a Si vacancy near the HfSiO4/Si(001) interface (Si region, 4.6 Å from its upper (001) boundary with HfSiO4 (interface no. 1), 4 Si in the site's first coordination shell) was studied in HSE06 hybrid DFT (remark: one site in one model; a nearby site is lower; a lower state of another sort isn't counted; not converged with the cell's size; this method missed its lab check), where its transition level above valence band of amorphous HfSiO4 (0/-1) equals 3.60 eV, its transition level below conduction band of amorphous HfSiO4 (0/-1) equals 2.30 eV, its transition level above valence band of Si (-1/-2) equals 1.06 eV, its transition level below conduction band of Si (-1/-2) equals 0.07 eV, its transition level above valence band of amorphous HfSiO4 (-1/-2) equals 3.86 eV and its transition level below conduction band of amorphous HfSiO4 (-1/-2) equals 2.04 eV.